{"compound": "YMn₂C₂", "space_group": "I4/mmm", "system": "AFM, alternating (110) planes", "method": "r2SCAN", "calculated bandgap energy [eV]": 0.00}
{"compound": "germanium antimonide", "space_group": "R3m", "system": "keeping the SiSb lattice", "method": "r2SCAN+rVV10", "C33 [GPa]": 25.94, "C44 [GPa]": 12.80, "ν_VRH": 0.239}
{"compound": "Sr2Ni3O5", "space_group": "Cmmm", "method": "PBEsol", "magnetic moment per atom [μB/atom]": 0.10}
{"compound": "ZrSeTe", "space_group": "I2₁2₁2₁", "system": "ε_[010] = +0.5%, uniaxial", "method": "PBEsol", "average volume per atom [Å3/atom]": 34.3}
{"compound": "BaSr₂Ti₃O₉", "space_group": "P-3m1", "system": "ε_[11-20] = +0.8%, uniaxial", "method": "r2SCAN", "strain energy per atom [meV atom⁻¹]": 0.652, "stress along the uniaxial loading direction (positive for tension) [GPa]": 2.381}
{"compound": "MgCdZn2S4", "space_group": "I-42m", "method": "PBEsol", "lowest optical-branch frequency at the BZ center (negative for an imaginary mode) [1/cm]": 71.55}
{"compound": "beta-Ga2Se3", "space_group": "Cc", "system": "+0.5% uniaxial strain along [010]", "method": "PBEsol", "strain energy per atom [meV atom⁻¹]": 0.039, "stress along the uniaxial loading direction (positive for tension) [GPa]": 0.221}
{"compound": "Zr₆ZnBi₂", "space_group": "P-62m", "method": "SOGGA11", "E_f [eV/atom]": -0.47}